Computed values

r²SCAN+rVV10 predicts that monoclinic Ba1 Bi2 O16 W4 in No. 15 has a calculated density of 7.98 g/cc, a signed distance to the hull of all other phases (positive above) of 24 meV atom⁻¹ and a cohesive energy of the solid of 6.05 eV atom⁻¹.

r2SCAN gives the (20-3) facet of monoclinic Co5 Fe2 in No. 12 a surface formation energy of 2.5 J/m^2.